Simulation summary

monoclinic HfO2, Si–W complex (Si_Hf–W_Hf), charge -2, spin 1, about C1 symmetry, nucleus: W with 6 O at 2.02 to 2.24 Å, part of the defect and with the most spin; HSE06 (remark: transition-metal guests' couplings missed their lab check; may be spin-contaminated; the orbital term is left out, and may be large; the isotropic part lacks core polarization; in a test radical the isotropic part was over 25% off the all-electron value); ¹⁸³W anisotropic HFCC (A∥ − A_iso)/2 2.66 MHz